Eu₂ReTc₃ in P6₃/mmc / PBE+U / lattice constant a: 5.563 Å / lattice constant c: 8.623 Å
IrPtNi3Al5 in P4mm, +2.4% biaxial strain in the (001) plane / DFT (r2SCAN) / lattice constant a: 2.981 Å / lattice constant c: 14.42 Å / density: 9.044 g/cm³ / mean distance to the nearest neighbour: 2.537 Å / shortest distance from Al to its first shell of neighbours: 2.504 Å / longest distance from Al to its first shell of neighbours: 3.183 Å
InSbSSe₂ in P3m1, +0.5% uniaxial strain parallel to [112̄0] / r2SCAN+D3(BJ) / lattice constant a: 3.942 Å / lattice constant c: 9.384 Å / density: 5.588 g/cm³ / mean distance to the nearest neighbour: 2.717 Å / shortest distance from Sb to its first shell of neighbours: 2.746 Å / longest distance from Sb to its first shell of neighbours: 2.907 Å
NaInS₂ in I4̄2d / DFT (r2SCAN) / lattice constant a: 6.478 Å / lattice constant c: 10.07 Å / density: 3.175 g/cm³ / mean distance to the nearest neighbour: 2.545 Å
Cs₃ReO₄ in Imm2 / DFT (PBEsol) / lattice constant a: 6.509 Å / lattice constant b: 9.449 Å / lattice constant c: 6.316 Å / density: 5.547 g/cm³ / mean distance to the nearest neighbour: 2.222 Å
Cs₃Cl₂Br in P6̄m2 / DFT (PBEsol) / lattice constant a: 4.787 Å / lattice constant c: 12.86 Å / density: 3.576 g/cm³ / mean distance to the nearest neighbour: 3.479 Å / shortest distance from Br to its first shell of neighbours: 3.564 Å / longest distance from Br to its first shell of neighbours: 3.564 Å
tetragonal indium(II) telluride in I4/mcm / DFT (r2SCAN) / lattice constant a: 8.599 Å / lattice constant c: 7.208 Å / density: 6.041 g/cm³ / mean distance to the nearest neighbour: 3.024 Å / shortest distance from Te to its first shell of neighbours: 2.830 Å / longest distance from Te to its first shell of neighbours: 2.830 Å; vs measured: a = 8.444, c = 7.136 Å (B37), density 6.29 g/cm³ (tetragonal)
Y₃MnAl₃Si₂ in P6̄2m / DFT (r2SCAN) / lattice constant a: 6.876 Å / lattice constant c: 4.242 Å / density: 4.385 g/cm³ / mean distance to the nearest neighbour: 2.742 Å
BaEu₂Cu₆Al₃ in C2/m, +3.6% isotropic strain within the (010) plane / DFT (PBEsol) / lattice constant a: 7.633 Å / lattice constant b: 12.51 Å / lattice constant c: 5.919 Å / density: 5.884 g/cm³ / mean distance to the nearest neighbour: 2.602 Å / shortest distance from Cu to its first shell of neighbours: 2.457 Å
In₂Ge₂S₇ in Fd3̄m, external pressure of 8 GPa / DFT (r2SCAN) / lattice constant a: 11.86 Å / density: 4.779 g/cm³ / mean distance to the nearest neighbour: 2.390 Å / shortest distance from In to its first shell of neighbours: 2.567 Å / longest distance from In to its first shell of neighbours: 2.868 Å / change in volume: -7.578 %
Rb₄ZnCdPbSn in Cm / hybrid DFT (HSE06) / lattice constant a: 8.654 Å / lattice constant b: 11.56 Å / lattice constant c: 6.782 Å / density: 4.140 g/cm³ / mean distance to the nearest neighbour: 3.299 Å / β of the conventional cell: 90.92 °
C₃H₁₂AlN in R3m, external pressure of 2 GPa / HSE06+D3 / lattice constant a: 8.779 Å / lattice constant c: 6.229 Å / density: 1.068 g/cm³ / mean distance to the nearest neighbour: 1.229 Å / shortest distance from N to its first shell of neighbours: 1.468 Å / longest distance from N to its first shell of neighbours: 1.468 Å